DFT results

| Formula | System | Functional | Remark | Result |
|---|---|---|---|---|
| gaseous GaF(OH) | name: fluoro(hydroxo)gallium | CCSD(T)//ωB97X-D3(BJ) | not checked against measurements | vertical ionization potential 9.52 eV; ionization energy (adiabatic) 8.46 eV; EA_v 2.04 eV; adiabatic electron affinity E_ea 2.51 eV; anion VDE 3.03 eV |
| gaseous ZrCl4(NHMe2)⁻ | doublet, anion of: tetrachloro(dimethylamine)zirconium | ωB97X-D3(BJ) | - | Zr partial atomic charge (Hirshfeld) 0.33 e; least positive Hirshfeld partial charge among the chlorine atoms -0.39 e; maximum Hirshfeld atomic charge q_max(Cl) -0.34 e; Hirshfeld charge on the dimethylamine ligand 0.06 e; Hirshfeld spin population on the Zr atom 0.80; Hirshfeld spin population ρ_spin of each Cl 0.05 |